Simulation summary

[PBEsol] F4RbY (R-3m, #166): formation energy from the elements = -3.7 eV/atom